{"compound": "monoclinic Al6P2As3Sb(010)", "space_group": "Cm", "system": "t_film = 6.1 Å", "method": "PBEsol", "remark": "doubtful: it includes the strain energy of another functional's geometry", "surface energy per unit area [J/m2]": 0.79}
{"compound": "orthorhombic PtNiSi2(010)", "space_group": "Pmc2_1", "system": "t_film = 5.9 Å", "method": "SevenNet-l3i5 (machine-learned potential)", "surface energy per unit area [J/m2]": 1.80}